First-principles data

- tetragonal MgZr₂Cu (P4mm, No. 99): r2SCAN meta-GGA magnetic moment per atom 0.00 μ_B/atom
- orthorhombic Sr₂Si₅N₈ (Pmn2₁, No. 31), Li interstitial (Liᵢ): the study of a defect (r²SCAN, against HSE06's band edges) formation energy of the defect with the Fermi level at mid-gap, under growth conditions that favour it 1.21 eV, interstitial formation energy at mid-gap (elemental reference) 0.53 eV
- orthorhombic Li₃VO₄ (trilithium vanadate) (Pmn2₁, No. 31), (120) face: r2SCAN meta-GGA surface formation energy 0.56 J m-2
- Hf6Al2N (Fm-3m), dilute Ru solute: r2SCAN meta-GGA solution energy of Ru relative to its pure element -0.46 eV, enthalpy of dissolution per Ru atom at saturation 1.26 eV, volume change per Ru solute atom -3.1 Å³
- rhombohedral CsYSe₂ (R3̄m, No. 166): r²SCAN+rVV10 ΔHf -2.04 eV atom⁻¹
- PtZn2Ga (Fm-3m): r2SCAN meta-GGA ρ 11.17 g/cm3, E_compound − E_competing phases 263 meV/atom, cohesive energy 3.07 eV atom⁻¹, total density of states (TDOS) at EF 0.30 per eV per atom
- Ca2MnFeO5 (Pnma): r²SCAN+U K0 134 GPa
- tetragonal Ni₅GeP(112) surface (P4/mmm, No. 123), non-spin-polarized: DFT (PBEsol) WF 5.01 eV
- orthorhombic ScCo₂GeC (Cmcm, No. 63): r2SCAN meta-GGA G-modulus 75 GPa, Young's modulus 199 GPa
- hexagonal Sc₅Pb₃ (P6₃/mcm, No. 193): r²SCAN+rVV10 ρ 7.33 g/cm3, E_compound − E_competing phases -73 meV/atom, cohesive energy 4.41 eV atom⁻¹, total density of states (TDOS) at EF 0.57 per eV per atom
- trigonal BiSiTe₃ (P3̄1m, No. 162): r²SCAN+D4 magnetic moment per atom 0.00 μ_B/atom
- tetragonal Y₂PS (I4₁/amd, No. 141): r²SCAN+rVV10 magnetic moment per atom 0.00 μ_B/atom